Simulation summary

hexagonal Li4IrAuIn2 (P-6m2); r2SCAN; formation energy: -0.3 eV per atom
cubic Cd2Pd6B (Fm-3m); PBEsol; formation energy: -0.4 eV per atom